Computed values

triclinic Sr<sub>5</sub>NiZn<sub>4</sub> (P-1) was studied in r²SCAN, where its E<sub>form</sub> equals -0.15 eV atom⁻¹.